With r2SCAN with independent particles and optB86b-vdW's gap, where absorption reaches 1 per μm, we obtain for BiH$_{2}$NSe (space group Immm, no. 71) an E(α = 1 μm⁻¹) of 0.67 eV.
Calculations on K$_{2}$P$_{2}$Si (space group Ibam, no. 72) with r2SCAN+rVV10 with independent particles and HSE06's gap, where absorption reaches 1 per μm (remark: by direct transitions alone, 0.60 eV above the indirect gap) yield an E(α = 1 μm⁻¹) of 2.58 eV.
With r2SCAN with independent particles and HSE06's gap, where absorption reaches 1 per μm, we obtain for MgN$_{4}$Sr$_{3}$Ti (space group Pnna, no. 52) an E(α = 1 μm⁻¹) of 2.92 eV.
Calculations on ordered Ba$_{0.2}$Sr$_{0.8}$O (space group I4/mmm, no. 139) with r2SCAN+rVV10 with independent particles and HSE06's gap, where absorption reaches 1 per μm (remark: 0.62 eV above the gap) yield an E(α = 1 μm⁻¹) of 4.23 eV.
With r2SCAN+rVV10 with independent particles and HSE06's gap, where absorption reaches 1 per μm, we obtain for P$_{3}$S$_{3}$Zn (space group P-1, no. 2) (remark: by direct transitions alone, 0.05 eV above the indirect gap) an E(α = 1 μm⁻¹) of 1.68 eV.
With r2SCAN with independent particles and HSE06's gap, where absorption reaches 1 per μm, we obtain for BrIPd (space group P2$_{1}$/c, no. 14) (gap: HSE06, wavelength: 589, thickness: 500) an E(α = 1 μm⁻¹) of 1.47 eV.
Calculations on BaBeS$_{2}$ (space group I-4m2, no. 119) with r2SCAN+rVV10 with independent particles and HSE06's gap, where absorption reaches 1 per μm yield an E(α = 1 μm⁻¹) of 2.32 eV.
Calculations on F$_{3}$InSn (space group P4mm, no. 99) (gap: HSE06, wavelength: 589, thickness: 500) with r2SCAN with independent particles and HSE06's gap, where absorption reaches 1 per μm (remark: by direct transitions alone, 0.45 eV above the indirect gap) yield an E(α = 1 μm⁻¹) of 4.35 eV.
With r2SCAN with independent particles and rev-vdW-DF2's gap, where absorption reaches 1 per μm, we obtain for LiZnN (space group F-43m) an E(α = 1 μm⁻¹) of 0.70 eV.
Calculations on CN$_{2}$Pb$_{3}$S$_{2}$ (space group C2/m, no. 12) (gap: HSE06, wavelength: 589, thickness: 500) with r2SCAN+rVV10 with independent particles and HSE06's gap, where absorption reaches 1 per μm (remark: by direct transitions alone, 0.22 eV above the indirect gap) yield an E(α = 1 μm⁻¹) of 2.39 eV.
Calculations on CdCsScSe$_{3}$ (space group Cmcm, no. 63) with r2SCAN with independent particles and HSE06's gap, where absorption reaches 1 per μm (remark: by direct transitions alone, 0.07 eV above the indirect gap) yield an E(α = 1 μm⁻¹) of 2.73 eV.
Calculations on KLiSe (space group P4/nmm, no. 129) with r2SCAN with independent particles and HSE06's gap, where absorption reaches 1 per μm yield an E(α = 1 μm⁻¹) of 3.58 eV.